Computed values

Q: What does r2SCAN+rVV10 give for copper aluminum telluride (#122)?
A: The incompressibility is 59 GPa.

Q: What does r2SCAN give for Li8FeCo7Ge8 (P-4m2)?
A: The incompressibility is 57 GPa.

Q: What does r2SCAN give for Co₅Ga₈ (#123)?
A: The incompressibility is 129 GPa.

Task: estimate the r2SCAN result for ScIrSb (#216).
Answer: incompressibility 136 GPa